Simulation summary

formula & case & theory & remark & initial-state O 1s core-level shift (CLS) from the mean O binding energy in the defect-free film [eV] & initial-state chemical shift of the O 1s XPS binding energy from the same atom's defect-free value [eV] \\
\hline
InGaZnO$_{4}$ in a low-density amorphous state at 5.53 g/cm³ & O atom (bonded to 2 In and 2 Ga; 3.66 Å from the defect) at an O vacancy (charge +2; the missing O was bonded to 2 In and 1 Zn; nearest metals In at 2.2 Å, In at 2.4 Å, Zn at 2.6 Å, Zn at 3.7 Å and Zn at 3.7 Å) & DFT-r2SCAN & not checked against measurements; a learned potential made the glass; without the cell's charged background, about 0.2 eV higher per unit of positive charge; with the core hole its sign may differ & 0.65 & 0.05 \\